DFT results

| Crystal | Space group | Functional | Mean Bader basin volume V_Bader of K [Å3] | Mean Bader basin volume V_Bader of Y [Å3] | Mean Bader basin volume V_Bader of Zn [Å3] | Mean Bader basin volume V_Bader of Cl [Å3] |
|---|---|---|---|---|---|---|
| KYZnCl6 | P-31c | r2SCAN+rVV10 | 21.5 | 13.9 | 10.4 | 33.6 |